1. non-crystalline Hf2Si2O5N2, one He atom: PBE0-D3(BJ) on r²SCAN+rVV10 geometries (remark: not checked against measurements; a learned potential made the glass; in some cells a structure isn't fully relaxed) binding energy at the deepest site in the host (free gas as zero, negative if bound, median across 5 cells) -0.02 eV
2. aqueous-phase rupture of the Si–O linkage by H2O, facilitated by H3PO4, in titanium silicate modeled as the cluster SiF3-OTi(OH)3, 3 additional explicit water molecules, 1 M etchant, associative mechanism: ωB97M-V/C-PCM//B3LYP-D4 (remark: this method missed its lab check; includes the metal's uptake of water; the metal may hold too few waters; forms with a further bridge, which can be much lower, were left out) ΔGRC relative to isolated reactants (T = 25 °C) -4.3 kJ/mol, free energy of the Si–O bond-forming transition state TS1 relative to the isolated reactants at 25 °C 40.1 kJ/mol, free energy of intermediate 1 (adduct) at 25 °C with respect to the separated reactants 0.9 kJ/mol, ΔG‡(TS2, H transfer) measured from the separated reactants at 25 °C 0.9 kJ/mol, G(INT2, adduct) − G(separated reactants) at 25 °C -11.7 kJ/mol, TS3 free energy referenced to the free reactants (Si-O bond making, 25 °C) 18.0 kJ/mol
3. amorphous Si4O5N2, reaction Si-O + H2 → Si-H + H-O of one molecule with one Si-O bond, at one 1.69 Å bond picked for a low transition state, with the attacked Si bonded to 3 N and 1 O, and the leaving O to 2 Si at an angle of 94° to the bond: r²SCAN on r²SCAN+rVV10 geometries (remark: the same calculation in r2SCAN+rVV10 missed its lab check on reaction energies; a learned potential made the glass) reaction energy relative to the gas-phase molecule and the pristine glass (negative = exothermic) 0.05 eV
4. hydroxyl-covered hexagonal La2O3(0001) bearing 10.0 OH groups per square nanometer, surface O atom (bonded to H and 2 La, and to Si of the adsorbate; donating an H bond to O; 0.2 Å above the adsorbate-free surface's top heavy atom) beside the adsorbed product of the step O-H* + Si2Cl6 → O-Si(SiCl3)Cl2* + HCl (SiCl3 = trichlorosilyl), surface concentration Γ = 0.83 nm⁻²: r²SCAN ΔSCF on r²SCAN+rVV10 geometries (remark: its lab check passed, but had no case like this; one of several forms of this termination; the surface is metastable, as it has a lower form; the product may have lower forms; a little less sure, as it converged slowly) EB(O 1s) (adsorbate-free surface E_vac = 0, calibrated to one experimental line) 535.33 eV
5. fluorinated (-111) surface of monoclinic HfO2 with 18.3 F atoms per nm², F atom (bonded to W; F-W 1.83 Å; one of 4 alike) of intact adsorbed WF6, surface concentration Γ = 0.76 nm⁻²: PBEsol ΔSCF on r²SCAN+rVV10 geometries (remark: its lab check passed, but had no case like this; the surface is metastable, as it has a lower form; a bond of the surface opens) EB(F 1s) (adsorbate-free surface E_vac = 0, calibrated to one experimental line) 693.15 eV
6. an adlayer of dmap on Ni/Si-terminated NiSi(010) (axes b < a < c), 1.73 nm² cell, dmap: 1-dimethylamino-2-propoxide: optB88-vdW//rev-vdW-DF2 (remark: not checked against measurements) adsorbate formation energy, averaged over the adlayer at 4.0/nm², with respect to CH4(g), H2O(g), NH3(g) and H2(g) 3.14 eV
7. W(110) (clean surface), Ti atom (in Br2Ti; bonded to 2 Br, and to 4 W of the surface) of reacted TiBr4 (split into Br2Ti (on W) and 2 × Br (on W)), surface concentration Γ = 0.88 nm⁻²: r²SCAN+rVV10 (remark: other products may be lower) Ti–Br bond length 2.50 angstrom, shortest Ti–W bond length to the surface 2.64 angstrom, maximum bond length r_max(Ti–W_surf) 2.98 angstrom, z − z(top heavy atom of the adsorbate-free surface) 2.1 angstrom
8. Si–O bond cleavage in Si(OH)F2-OSiH3 (a cluster model of SiO2) by HF in aqueous solution, 4 added explicit waters, c(etchant) = 1 mol/L, associative path instead of the lowest path located: ωB97M-V/C-PCM//B3LYP-D4 (remark: this method missed its lab check) largest free energy barrier at 25 °C measured from the reactants or any preceding minimum 48.7 kJ/mol
9. Mo(110), with half a layer of O in threefold hollows (2×1), surface O atom (bonded to 3 Mo, and to Si of the adsorbate; 0.2 Å above the adsorbate-free surface's top heavy atom) beside reacted SiH2(NHtBu)2 (split into C8H21N2Si (on O) and H (on Mo)), coverage 0.55 per nm²: PBEsol ΔSCF on r²SCAN+rVV10 geometries (remark: its lab check passed, but had no case like this; other products may be lower) BE(O 1s) relative to the Fermi edge with single-line experimental calibration 531.89 eV
10. amorphous SnO2: r²SCAN (remark: a learned potential made the glass) average Sn-O bond length 2.082 angstrom
11. AlI* → Al* + I* on Al/Co-terminated CoAl(110) with 6.6 O/nm² preadsorbed, cell cross-section 0.91 nm^2: harmonic transition-state theory on RPBE//rev-vdW-DF2 (remark: any barrier to entering the layer is left out) log10(sr) at 300 °C, with sr the reactive sticking coefficient without blocking by the layer 0.0
12. diffusion of aluminum along the Σ3 (112)[1-10] symmetrical tilt grain boundary in face-centered cubic rhodium: GGA-PBEsol (remark: the same calculation in r2SCAN missed its lab check) Ea along [1-10], with any defect formation energy included 2.67 eV, Ea along [11-1], with any defect formation energy included 2.72 eV, activation energy in the easiest direction minus the bulk value -1.14 eV, activation energy in the easiest direction minus the bulk value, plus the segregation energy -1.25 eV
13. rearranged form of bare monoclinic ZrO2(001), after adsorbing 5.6 HCl per nm², removal of one surface atom as ZrCl4(g), 1.07 nm² cell: RPBE//r²SCAN+rVV10 (remark: not checked against measurements; a rebuilt layer, which a real surface needn't reach; an upper bound) removal energy at the easiest site found, with any ligands taken from the surface 0.63 eV
14. solid Mn(C6H5O)(CO)3 (C6H5O has SMILES [O-]C=C1C=CC=C1), molecular solid, P21/c, 4 f.u. per primitive cell: r²SCAN+rVV10//rev-vdW-DF2 (remark: the same calculation in rev-vdW-DF2 missed its lab check on differences between like compounds; melting and decomposition are ignored) decadic logarithm of the saturation pressure p_sat in Pa at 25 °C -1.9, decadic logarithm of the saturation pressure p_sat in Pa at 75 °C 0.7, decadic logarithm of the saturation pressure p_sat in Pa at 125 °C 2.7, sublimation temperature T_sub at a vapour pressure of 1 mmHg 383 K
15. hexagonal Ru (P6_3/mmc), Si_Ru + H_i defect complex, separated by 3.30 Å, 3 host atoms adjacent to both, 6 Ru around H, 96-site supercell: r²SCAN change in relaxation volume upon pair formation -0.1 Å3, greatest distance moved by a host atom 0.05 angstrom, Bader charge on Si 0.34 e, closest Si-Ru contact 2.64 angstrom, off-center displacement of Si 0.01 angstrom, Bader charge on H -0.20 e
16. *PH3 → *PH2 + *H on Mo5Si3(110) (Si-terminated): rev-vdW-DF2 P-H bond length in the transition state (breaking bond) 1.75 angstrom, magnitude of the TS imaginary frequency with the slab atoms held fixed 409 cm-1, net Bader charge of the adsorbate at the transition state -0.25 e, ZPE correction to Ea,fwd -0.05 eV